With DFT-PBEsol, we obtain for Pt6Si2Ge (P-6) (remark: doubtful: the cell and its end members may not have kept one structure) a mixing enthalpy with respect to P-62m Pt2Ge and P-62m Pt2Si of -8.582 meV per atom.